Formula	Space group	Theory	Remark	Formation energy [eV atom⁻¹]
orthorhombic InKSTe	Pmm2	revPBE	-	-0.78
NaLiAl2Se4	C2221	PBE+D3	doubtful: it includes the strain energy of another functional's geometry	-1.06
tetragonal CoMoSi₂	P4/mmm	MACE-MPA-0 (machine-learned potential)	-	-0.26
monoclinic Ti₂HfN₃	C2/m	SCAN	doubtful: it includes the strain energy of another functional's geometry	-1.97